{"formula": "strontium lanthanum tin telluride (SrLa₂SnTe₂)", "sg": "#164", "xc": "r²SCAN", "shear modulus μ [GPa]": 27, "Young's modulus [GPa]": 66}
{"formula": "calcium manganese nitride (Ca₃MnN₃)", "sg": "#176", "xc": "r²SCAN", "shear modulus μ [GPa]": 50, "Young's modulus [GPa]": 126}
{"formula": "TiCo7", "sg": "Fm-3m", "xc": "r²SCAN", "shear modulus μ [GPa]": 101, "Young's modulus [GPa]": 257}
{"formula": "Zr₂TiVMo₄N₃", "sg": "#123", "xc": "r²SCAN", "shear modulus μ [GPa]": 129, "Young's modulus [GPa]": 331}
{"formula": "iron palladium nitride (Fe₃PdN)", "sg": "#221", "xc": "r²SCAN", "shear modulus μ [GPa]": 51, "Young's modulus [GPa]": 141}
{"formula": "SrMgAsF", "sg": "#129", "xc": "r2SCAN+rVV10", "shear modulus μ [GPa]": 34, "Young's modulus [GPa]": 84}
{"formula": "hafnium tantalum gallium silicide (Hf₃TaGaSi)", "sg": "#5", "xc": "r²SCAN", "shear modulus μ [GPa]": 108, "Young's modulus [GPa]": 263}
{"formula": "bcc Cr", "xc": "r²SCAN", "shear modulus μ [GPa]": 122, "Young's modulus [GPa]": 266, "expt.": "shear modulus 115.4 GPa, Young's modulus 279 GPa (293 K)"}